Computed values

As4S3Te3 (Cm) was studied in r2SCAN+rVV10, where its average electron effective mass equals 0.24 m₀. Mg3Zn3S4Se2 (P3m1) was studied in M11-L, where its average electron effective mass equals 0.23 m₀. Al7PAs2Sb4 (R3m) (at 2 GPa) was studied in HSE06, where its average electron effective mass equals 0.19 m₀. Within PBEsol+U, spinel ZnGa2O4 (Fd-3m) is found to have an average electron effective mass of 0.24 m₀. BaPdO3 (P63/mmc) was studied in HSE06, where its average electron effective mass equals 0.96 m₀. Within mBJ, α-CsReO4 is found to have an average electron effective mass of 4.55 m₀. Al2SSe2 (I41md) (-2.4% uniaxial strain along [110]) was studied in rSCAN, where its average electron effective mass equals 0.42 m₀. InSbCl6 (C2/m) was studied in r2SCAN+D3(BJ) (remark: doubtful), where its average electron effective mass equals 0.49 m₀.